First-principles data

| Compound | Space group | Method | Result |
|---|---|---|---|
| SrYPd10 | Pmmm | r2SCAN meta-GGA | average net Bader charge per Sr atom 1.44 e; average net Bader charge per Y atom 1.91 e; average net Bader charge per Pd atom -0.33 e |
| wadeite-type Tl2TiSi3O9 | - | r2SCAN meta-GGA | average net Bader charge per Tl atom 0.83 e; average net Bader charge per Ti atom 2.47 e; average net Bader charge per Si atom 3.33 e; average net Bader charge per O atom -1.57 e |